Calculated properties

* rock-salt NbC (Fm-3m): DFT-PBEsol electronic density of states near the Fermi level (within about 0.2 eV) 0.359 states/eV per atom, ⟨vF⟩ 8.190 10⁵ m/s
* Pt₂Ni₃Pb₄ (P3m1), -0.75% biaxial strain in the (0001) plane: r²SCAN+SOC electronic density of states near the Fermi level (within about 0.2 eV) 0.505 states/eV per atom, energy relative to the unstrained structure 1.407 meV atom⁻¹, average in-plane stress (tensile positive) -1.607 GPa
* Zr4Cu (C2/m), on the lattice of Zr4Ag: DFT-r2SCAN electronic density of states near the Fermi level (within about 0.2 eV) 1.119 states/eV per atom
* V (Im-3m): DFT (LDA) electronic density of states near the Fermi level (within about 0.2 eV) 1.808 states/eV per atom, ⟨vF⟩ 3.954 10⁵ m/s
* CaAuAs (P6̄m2), -1.2% uniaxial strain along [1-100]: r²SCAN+D3(BJ) electronic density of states near the Fermi level (within about 0.2 eV) 0.235 states/eV per atom, ⟨vF⟩ 4.435 10⁵ m/s
* VMoSi₃C₅ (P3m1): DFT-r2SCAN electronic density of states near the Fermi level (within about 0.2 eV) 0.273 states/eV per atom
* Ag9Cu (P4/m), -1.5% biaxial strain in the (100) plane: N12 electronic density of states near the Fermi level (within about 0.2 eV) 0.271 states/eV per atom
* Pt₂Al₃ (P3̄m1): WC electronic density of states near the Fermi level (within about 0.2 eV) 0.173 states/eV per atom
* InSe (indium monoselenide) (I4/mmm): DFT-r2SCAN electronic density of states near the Fermi level (within about 0.2 eV) 0.058 states/eV per atom
* InAu₂Sb (P4/mmm): MN15-L electronic density of states near the Fermi level (within about 0.2 eV) 0.412 states/eV per atom, ⟨vF⟩ 10.48 10⁵ m/s
* Y₂AuMg (Fm3̄m), -2% biaxial strain in the (111) plane: mBEEF electronic density of states near the Fermi level (within about 0.2 eV) 0.681 states/eV per atom, ⟨vF⟩ 4.134 10⁵ m/s, energy relative to the unstrained structure 7.874 meV atom⁻¹, average in-plane stress (tensile positive) -2.585 GPa
* HfAuAg (I4mm): PBEsol+SOC electronic density of states near the Fermi level (within about 0.2 eV) 0.508 states/eV per atom